Calculated properties

| Crystal | System | Functional | Remark | Result |
|---|---|---|---|---|
| interstitial H in amorphous In-Ga-Zn oxide (In:Ga:Zn = 5:1:3) | 168-atom sample no. 3 | DD-PBE0 | a learned potential made the glass; the activation energy is too high, to judge by measurements | macroscopic migration barrier, highest saddle on the easiest long-range path minus deepest-site energy, q = +1 1.43 eV |
| zinc-blende BN | In dopant on a B site (InB), neutral, 1e20 defects/cm³ | r²SCAN + T-matrix and Boltzmann transport | this method missed its lab check | average inverse relaxation time for phonon-defect scattering at 3 THz (mass term only) 2.4 ns⁻¹; average inverse relaxation time for phonon-defect scattering at 4 THz (mass term only) 12 ns⁻¹; average inverse relaxation time for phonon-defect scattering at 6 THz (mass term only) 480 ns⁻¹; average inverse relaxation time for phonon-defect scattering at 8 THz (mass term only) 300 ns⁻¹; average inverse relaxation time for phonon-defect scattering at 12 THz (mass term only) 68 ns⁻¹; average inverse relaxation time for phonon-defect scattering at 16 THz (mass term only) 58 ns⁻¹ |
| glassy InGaZnO₄ | O atom (neighbours Ga at 1.86 Å (which has 5 O), Zn at 1.97 Å (4 O), Zn at 2.14 Å (5 O), In at 2.20 Å (5 O)), defect-free, quenched sample 6, 1 eV broadening, energy scale calibrated to ZnO's measured peak | LAK with a full core hole on r²SCAN geometries | not checked against measurements; a learned potential made the glass | oxygen K-edge photoabsorption cross section at peak 1 of 3 1.01 Mb; X-ray absorption cross-section σ at the 2nd of 3 O K-edge peaks 0.98 Mb; O K-edge XANES peak cross-section (peak 3 of 3) 0.63 Mb |
| the reaction AlH3(N(CH3)3)* → AlH3* + N(CH3)3* on Al/Ni-terminated NiAl(110) | - | r²SCAN+rVV10//rev-vdW-DF2 | this method puts whole depositions too far uphill | ΔrE for separately adsorbed species 0.30 eV |
| gaseous SiH3(OEt) | name: ethoxysilane | ωB97X-D3(BJ) | - | maximum H-Si-O angle 111 deg |
| isolated fluorine adatom on the clean (0001) face of alpha-phase Al₂O₃ | - | transition-state theory on PBEsol with r²SCAN+rVV10's prefactor | the same calculation in r2SCAN+rVV10 missed its lab check on barriers | hopping rate per path in the easiest direction at 25 °C 4.5e-30 s⁻¹; hopping rate per path in the easiest direction at 100 °C 1.4e-21 s⁻¹; hopping rate per path in the easiest direction at 250 °C 6.9e-12 s⁻¹; hopping rate per path in the easiest direction at 400 °C 1.7e-06 s⁻¹ |
| (0001)-oriented beta-Si₃N₄ with surface concentrations of 6.0 NH₂/nm2 and 6.0 NH/nm2 | reaction N-SiH2I* + NH2 → N-SiHI* + NH3 (hydrogen abstraction by a radical; following N-H* + SiH2I2 → N-SiH2I* + HI; the grafted Si is bonded to one NH of the surface), 1.50 nm² cell | RPBE//r²SCAN+rVV10 | not checked against measurements | activation energy from the adsorbed state 0.02 eV; ΔE‡ relative to separated reactants -0.01 eV; activation barrier for the reverse reaction, starting from the adsorbed products 1.06 eV; overall energy barrier including desorption (largest rise from any state to a subsequent one) 0.02 eV |
| AlN | Na in an interstitial position (Naᵢ), charge +1, no free-carrier scattering, 1e20 defects/cm³, averaged over directions | HSE06 (partly with r²SCAN force constants) + T-matrix and Boltzmann transport | the same calculation in r2SCAN missed its lab check on dopants that give free carriers; the defect's scattering is probably a little low | reduction in lattice thermal conductivity at room temperature 38 %; 300 K thermal resistivity rise due to defects 1.8 m K/kW |
| (2×1)-reconstructed Si(100) surface with each dimer atom capped by one F | Hf atom (in Cl3Hf; bonded to 3 Cl, and to 3 F of the surface) of reacted HfCl4 (split into Cl3FHf (with F from the slab, on F) and Cl (on Si)), coverage 0.85 per nm² | r²SCAN on r²SCAN+rVV10 geometries | other products may be lower | Bader atomic charge q(Hf) in the electronic ground state 2.46 e; Bader charge on core-ionised Hf, counting the hole's positive charge 2.52 e; Bader electrons gained by the adsorbate upon core-hole creation (overestimates the charge transfer) 0.25 |
| the aqueous conversion of [MoF6(H2O)] (capped trigonal prismatic, singlet) to [MoF6(H2O)2] (dodecahedral, singlet) | balanced by liquid water | r²SCAN-D4/SMD//B3LYP-D4 with no outer waters | not checked against measurements | ΔG° at 25 °C 14.7 kJ mol⁻¹ |
| amorphous InGaZnO_x (In/Ga/Zn molar ratio 2/1/2) | Ga atom (bonded to 4 O; to 5 O without the defect; 2.54 Å from the defect) at an O vacancy holding one H (charge -1; as H on metal; the missing O was bonded to 2 In, 1 Ga and 1 Zn; nearest metals Zn at 1.9 Å, In at 2.0 Å, In at 2.5 Å, Ga at 2.6 Å and Zn at 3.2 Å) | r²SCAN | not checked against measurements; a learned potential made the glass; metals trap two of the electrons, and in HSE06 such forms are almost never as stable as charge +1; without the cell's charged background, about 0.2 eV higher per unit of positive charge; with the core hole its sign may differ | initial-state contribution to the Ga 1s binding energy shift from the average over Ga atoms in the defect-free film -0.12 eV; initial-state Ga 1s core-level binding energy shift relative to the same atom in the defect-free structure 0.03 eV |
| free-standing rock-salt (Fm-3m) MgO(100) slab with 8 cation layers | 2×2 cell, with 1 × (O replaced by 2 F) on each face per 35 Å² cell | LDA on r²SCAN+rVV10 geometries | not checked against measurements | E_surf (mean of both faces, relative to the crystal and free HF and H2O at 0 K) 0.6 J/m2; energy relative to the bulk rock salt (Fm-3m) phase and free HF and H2O at 0 K 81.1 meV per cation; total-energy change per oxygen atom of the bare film replaced by 2 F, with uptake of HF and release of H₂O (exothermic if negative) -1.315 eV; absolute vacuum-level difference between the two surfaces 0.00 eV |
| Zr-substituted perovskite SrTiO₃ (1 Zr on Ti sites per 8 formula units) | stress-free, space group R3 | r²SCAN+rVV10 | not checked against measurements | maximum oxygen offset with respect to its site in the ideal structure 0.30 Å |
| AlHCl₂* → AlHCl* + Cl* on Co(0001) | - | optB88-vdW//rev-vdW-DF2 | the same calculation in rev-vdW-DF2 missed its lab check; the path may not begin at the reactant's pose; the top lies below the separated reactants or products | transition-state energy referenced to the vapor-phase reactant -1.74 eV |
| Al(CH₃)Cl₂* dissociation into AlCl₂* and CH₃* on Rh(111) | - | r²SCAN+rVV10//rev-vdW-DF2 | the same calculation in rev-vdW-DF2 missed its lab check; the slab's lower magnetic state isn't used | activation energy (Ea) relative to the adsorbed reactant state 0.02 eV; transition-state energy referenced to the vapor-phase reactant -2.42 eV |
| clean Cu(111) | reaction [C4H10O3P]* + HfCl4 → Cl* + [C4H10O3P]HfCl3* at a full inhibitor layer of butylphosphonic acid (bound by BuPO3H2 → PC4H10O3* + ½ H2; 5.4 per nm²), 1.48 nm² cell | r²SCAN+rVV10 | not checked against measurements; includes a rearrangement of the surface | reaction energy with the products still adsorbed, referenced to the separated reactants -0.11 eV |